{"formula": "amorphous Si3N4 with 4.3 NH2 and 4.3 NH per 100 Å² of surface", "case": "reaction Ru(tmm)(CO)3 → Ru(tmm)(CO)2* + CO (Ru(tmm)(CO)3 = tricarbonyl(trimethylenemethane)ruthenium) at a full inhibitor layer of pinacolborane (bound by HBpin + H* → BC6H12O2* + H2; 1.7 per nm²), less one molecule per cell,, cell footprint 1.16 nm²", "xc": "HSE06-D3(BJ)//r²SCAN+rVV10", "remark": "not checked against measurements; an unconfirmed saddle; its edge-sharing tetrahedra may be unusually reactive; one patch of a glass that a learned potential made; the slab has a lower form", "transition-state energy (relative to the separated reactants) [eV]": 0.90, "activation barrier (from the adsorbed state) [eV]": 1.78, "shift of the transition-state energy by the inhibitor (inhibited less uninhibited surface, each at its best site) [eV]": 0.06}
{"formula": "Mo(110), with half a layer of O in threefold hollows (2×1)", "case": "reaction [C4H9S]* + Hf(NMe2)4 → NMe2* + [C4H9S]Hf(NMe2)3 (Hf(NMe2)4 = tetrakis(dimethylamido)hafnium) at a full inhibitor layer of butanethiol (bound by BuSH → C4H9S* + ½ H2; 5.0 per nm²), 1.82 nm² cell", "xc": "optB88-vdW//r²SCAN+rVV10", "remark": "not checked against measurements; from a constrained structure, not a true saddle", "transition-state energy (relative to the separated reactants) [eV]": 2.47, "activation barrier (from the adsorbed state) [eV]": 3.42}
{"formula": "bare TiN(100)", "case": "reaction Mo(CO)6 → Mo(CO)5* + CO* at a full inhibitor layer of 1,3-dimethylimidazol-2-ylidene (bound by IMe → C5H7N2* + ½ H2; 3.4 per nm²), less one molecule per cell,, 1.78 nm² cell", "xc": "r²SCAN+rVV10", "remark": "not checked against measurements; from a constrained structure, not a true saddle", "transition-state energy (relative to the separated reactants) [eV]": -0.39, "activation barrier (from the adsorbed state) [eV]": 0.69, "shift of the transition-state energy by the inhibitor (inhibited less uninhibited surface, each at its best site) [eV]": 0.70}
{"formula": "a-SiO2 (4.1 OH/nm²)", "case": "reaction O-H* + TiBr4 → O-TiBr3* + HBr at a full inhibitor layer of (dimethylamino)trimethylsilane (bound by SiMe3(NMe2) + H* → SiC3H9* + C2H7N; 2.8 per nm²), cell footprint 1.45 nm²", "xc": "ωB97M-V//r²SCAN+rVV10", "remark": "not checked against measurements; one patch of a glass that a learned potential made; the slab has a lower form", "transition-state energy (relative to the separated reactants) [eV]": 1.45, "activation barrier (from the adsorbed state) [eV]": 2.01, "shift of the transition-state energy by the inhibitor (inhibited less uninhibited surface, each at its best site) [eV]": 1.62, "reaction energy (from the separated reactants to the adsorbed products) [eV]": 0.37, "reaction energy (from the separated reactants to the separated products) [eV]": 0.65}
{"formula": "a-HfO2 (F coverage: 6.7 nm⁻²)", "case": "reaction F* + HfCl4 → Cl* + HfFCl3 at a full inhibitor layer of aniline (bound by aniline → aniline*; 3.3 per nm²), less one molecule per cell,, cell footprint 1.19 nm²", "xc": "ωB97M-V//r²SCAN+rVV10", "remark": "not checked against measurements; one patch of a glass that a learned potential made; the slab has a lower form", "transition-state energy (relative to the separated reactants) [eV]": -1.51, "activation barrier (from the adsorbed state) [eV]": 0.03, "shift of the transition-state energy by the inhibitor (inhibited less uninhibited surface, each at its best site) [eV]": -0.37, "reaction energy (from the separated reactants to the adsorbed products) [eV]": -2.48, "reaction energy (from the separated reactants to the separated products) [eV]": -0.17}
{"formula": "clean W(110)", "case": "reaction HfCp(OMe)3 → C8H13HfO3* + H* (by C-H scission; HfCp(OMe)3 = (cyclopentadienyl)trimethoxohafnium) at a full inhibitor layer of aniline (bound by aniline → C6H6N* + ½ H2; 2.7 per nm²), less one molecule per cell,, cell footprint 1.48 nm²", "xc": "rev-vdW-DF2//r²SCAN+rVV10", "remark": "not checked against measurements; from a constrained structure, not a true saddle", "transition-state energy (relative to the separated reactants) [eV]": -0.84, "shift of the transition-state energy by the inhibitor (inhibited less uninhibited surface, each at its best site) [eV]": 1.83}
{"formula": "bare cubic-phase TaN(100) with a distortion", "case": "reaction MoCl5 → MoCl4* + Cl* at a full inhibitor layer of butylphosphonic acid (bound by BuPO3H2 → PC4H10O3* + ½ H2; 5.2 per nm²), less one molecule per cell,, cell footprint 1.54 nm²", "xc": "r²SCAN+rVV10", "remark": "not checked against measurements; the ideal slab's distortion is peculiar to this cell; the reference layer relaxed to a lower form; the top may be a constrained point on the way into the layer", "transition-state energy (relative to the separated reactants) [eV]": -1.83, "shift of the transition-state energy by the inhibitor (inhibited less uninhibited surface, each at its best site) [eV]": 5.56}
{"formula": "clean Cu(111)", "case": "reaction C2H2N3* + H2 → triazole + H* at a full inhibitor layer of 1,2,4-triazole (bound by triazole → C2H2N3* + ½ H2; 5.4 per nm²), cell footprint 1.48 nm²", "xc": "r²SCAN+rVV10", "remark": "this method missed its lab check on layers' densities and losses; a higher saddle may lie on the way; a lower path may exist; an unconfirmed saddle", "transition-state energy (relative to the separated reactants) [eV]": 0.90, "largest barrier from a minimum on the path itself [eV]": 0.79}